{"formula": "triclinic SrPS4", "sg": "P-1", "xc": "GGA-PBEsol", "cell parameter a [Å]": 6.118, "lattice parameter b [Å]": 6.990, "cell length c [Å]": 7.544, "mass density [g/cc]": 2.805, "nearest-neighbor distance averaged over all atoms [Å]": 2.199}